First-principles data

| Compound | Symmetry | Case | Method | Result |
|---|---|---|---|---|
| Co₃PtSiGe | Pm | - | GGA-PBE | volume 12.3 Å³/atom |
| rock salt TaC | - | at a pressure of 10 GPa | GGA-PBEsol | calculated band gap 0.00 eV |